a free-standing (110) film of 6 cation layers cut from tetragonal (P42/nmc) Hf0.5Zr0.5O2, indexed on a 3.6 × 3.6 × 5.2 Å cell, Hf and Zr in alternate planes, with 2 NH3 taken up on each face per 26 Å² cell; PBEsol on r2SCAN+rVV10 geometries (remark: not checked against measurements; it may have no barrier to the lower form; sensitive to the arrangement of H; only metastable); unsigned vacuum potential jump ΔV$_{vac}$ between opposite faces: 0.00 eV
polar o-phase (Pca21) HfO$_{2}$ (100) film with 2 layers of metal ions and vacuum on both sides, polar axis c, with 2 H2O taken up on each face per 25 Å² cell; HSE06 on r2SCAN+rVV10 geometries (remark: not checked against measurements; sensitive to the arrangement of H); unsigned vacuum potential jump ΔV$_{vac}$ between opposite faces: 0.00 eV
polar o-phase (Pca21) ZrO$_{2}$ (110) film with 8 layers of metal ions and vacuum on both sides, polar axis c, with 3 × (O replaced by NH) on each face per 37 Å² cell; r2SCAN on r2SCAN+rVV10 geometries (remark: not checked against measurements; sensitive to the arrangement of H); unsigned vacuum potential jump ΔV$_{vac}$ between opposite faces: 0.47 eV